DFT results

amorphous indium gallium zinc oxide with an atomic ratio of In:Ga:Zn = 2:1:1, O atom (bonded to 3 In; 3.18 Å from the defect) at interstitial H (charge -1; as H on metal; nearest metals Ga at 1.9 Å, In at 2.0 Å, Zn at 2.5 Å, In at 3.0 Å and In at 3.1 Å)
functional: DFT (r2SCAN)
remark: such values missed their lab check; a learned potential made the glass; usually not the lowest form at this charge
quadrupole coupling C_Q of ¹⁷O: 4.22 MHz
field-gradient asymmetry η: 0.23

α-quartz SiO$_2$, C-for-Si substitution adjacent to an As-for-Si substitution, charge 0, spin 1/2, about C1 symmetry, nucleus: O with 1 C at 1.38 Å and 1 As at 1.90 Å, 1.9 Å from the atom with the most spin
functional: PBEsol on HSE06 geometries
remark: this charge is never the stable one
isotropic ¹⁷O hyperfine coupling a: -78.4 MHz
axial ¹⁷O hyperfine coupling b (A∥ = a + 2b): -45.6 MHz
quadrupole coupling eQVzz/h of ¹⁷O: -8.87 MHz
net spin on the atom (in its Voronoi cell): 0.257 electrons

GaN, N-on-Ga antisite, total magnetic moment 1 μB for q = -1 and 2 μB for q = -2
functional: DD-r²SCAN
remark: the spin is unsure
mass-weighted displacement ΔQ between the charge states (-1/-2): 1.61 amu^½ Å
largest displacement of an atom between the charge states (-1/-2): 0.14 Å

sp²-bonded amorphous BN, one Cl2 molecule, lowest-energy interstitial site of one cell, centre 3.2 Å from the nearest pristine host atom, shortest contact with the host Cl···N 2.85 Å
functional: PBE0-D3(BJ) on r²SCAN+rVV10 geometries
remark: not checked against measurements; the glass is a bond-switching model; for the intact gas, which may also react with the glass
solution energy (from the free gas, negative if bound): -0.67 eV

a-InGaZnO$_4$ (cooling rate 3 K/ps), Ga atom (bonded to 4 O; 2.75 Å from the defect) at interstitial H (charge -1; as H on metal; nearest metals Zn at 1.8 Å, In at 2.0 Å, In at 2.4 Å, Ga at 2.7 Å and Ga at 2.7 Å)
functional: LAK on r²SCAN geometries
remark: such values missed their lab check; a learned potential made the glass; usually not the lowest form at this charge
quadrupole coupling C_Q of ⁷¹Ga: 19.0 MHz

amorphous indium gallium zinc oxide with an atomic ratio of In:Ga:Zn = 1:4:1, Zn atom (bonded to 4 O at 1.88 to 2.19 Å), quenched, defect-free, sample ID 2
functional: DFT (r2SCAN)
remark: such values missed their lab check; a learned potential made the glass
quadrupole coupling C_Q of ⁶⁷Zn: 47.5 MHz
field-gradient asymmetry η: 0.46

the gas-phase dissociation TiCl⁺ → Ti⁺ + Cl
functional: ωB97M-V//ωB97X-D3(BJ)
remark: not checked against measurements; unsure, as CCSD(T) disagrees
dissociation energy at 0 K: 4.02 eV

m-ZrO$_2$($\bar{1}$11) hydroxylated with 4.5 bridging OH nm⁻², reaction MoCl5 → MoCl4* + Cl* at a full inhibitor layer of (dimethylamino)trimethylsilane (bound by SiMe3(NMe2) + H* → SiC3H9* + C2H7N; 3.0 per nm²), 1.33 nm² supercell
functional: r²SCAN+rVV10
remark: not checked against measurements; from a constrained structure, not a true saddle; the top may be a constrained point on the way into the layer
transition-state energy (relative to the separated reactants): 0.59 eV
shift of the transition-state energy by the inhibitor (inhibited less uninhibited surface, each at its best site): 3.53 eV